Simulation summary

Within GGA-PBE, AlBP2 (P3m1) (+1% biaxial strain in the (11-20) plane) is found to have a CBM effective mass of 0.29 m_0.

Within GGA-PBE, TiSiC₂ (P3m1, no. 156) (remark: doubtful) is found to have a CBM effective mass of 0.29 m_0.

Within DFT-LDA, ordered Cd₀.₅Zn₀.₅S₀.₅Se₀.₅ (R3m, no. 160) is found to have a CBM effective mass of 0.09 m_0.

Within GGA-PBEsol, rock salt strontium sulphide (Fm3̄m, no. 225) (uniaxial strain ε = -1% along [001]) (remark: doubtful) is found to have a CBM effective mass of 0.40 m_0.